compound & symmetry & system & method & surface energy [J/m²] \\
\hline
(010) NbNi$_{3}$ surface & Pmmn & without spin polarization & DFT (PBE) & 2.14 \\
(01-15) 3R-silver cobalt oxide surface & - & without spin polarization & r2SCAN+rVV10 & 1.81 \\
(0001) Au$_{3}$In$_{2}$ surface & P-3m1 & - & r2SCAN+rVV10 & 0.87 \\
(110) ThRhGe$_{3}$ surface & I4mm & - & r2SCAN+rVV10 & 1.34 \\
(110) Re$_{5}$Si$_{3}$ surface & I4/mcm & - & DFT (r2SCAN) & 2.08 \\
tetragonal Pd2HoSi2 & I4/mmm & (1 1 2) facet & DFT (r2SCAN) & 1.46 \\
(01-18) Li$_{2}$Ca$_{3}$Rh$_{7}$ surface & R-3m & - & DFT (r2SCAN) & 1.33 \\
(110) Yb$_{3}$GeO surface & Pnma & - & r2SCAN+rVV10 & 1.37 \\
(001) BaSc$_{6}$Sb$_{4}$ surface & I4/mmm & - & DFT (PBE) & 0.76 \\
(001) Li$_{2}$PdH$_{2}$ surface & I4/mmm & - & DFT (r2SCAN) & 0.32 \\
(0001) Li$_{2}$TiTeO$_{6}$ surface & R-3 & - & DFT (r2SCAN) & 0.28 \\
(201) CsCaAs surface & Pnma & - & r2SCAN+rVV10 & 0.48 \\
(100) Heusler ThAu$_{2}$In surface & - & - & DFT (PBE) & 1.07 \\
(110) SrCaPdO$_{3}$ surface & Imm2 & - & r2SCAN+rVV10 & 1.22 \\
(112) SrPd$_{2}$As$_{2}$ surface & P4/mmm & - & DFT (r2SCAN) & 0.74 \\
TiPt2Au & P4/nmm & (111) surface & DFT (r2SCAN) & 1.87 \\
(001) BaRhGa surface & P4/nmm & - & DFT (PBE) & 0.15 \\
(10-14) SrCu$_{4}$As$_{2}$ surface & R-3m & - & DFT (PBE) & 0.65 \\
(011) dibarium silicide surface & Pnma & - & r2SCAN+rVV10 & 0.60 \\
(11-20) Ba$_{3}$MgSe$_{2}$S$_{3}$ surface & P6$_{3}$/mcm & - & r2SCAN+rVV10 & 0.51 \\
(100) Sr$_{2}$ZrO$_{4}$ surface & Cmce & - & r2SCAN+rVV10 & 1.21 \\
La4In & I4/m & (101) surface & r2SCAN+rVV10 & 1.05 \\
(001) Ca$_{2}$PtGe surface & Amm2 & - & DFT (r2SCAN) & 0.63 \\
(10-11) Hf$_{3}$Cu$_{3}$Sn$_{3}$Sb surface & R3c & - & DFT (r2SCAN) & 1.12 \\